Simulation summary

hybrid DFT (HSE06) run on ordered Hf0.5Zr0.5O2 (Pc, monoclinic), H in an interstitial position next to a Ta-for-Hf substitution (H_i–Ta_Hf), ordered alloy, lowest-energy configuration for each charge state (remark: the supercell may bias an open shell's anisotropy; a charge isn't stable at this strain; not checked against measurements) finished: transition level above the valence band top at +2% biaxial strain in the (001) plane (-1/-2) = 4.783 eV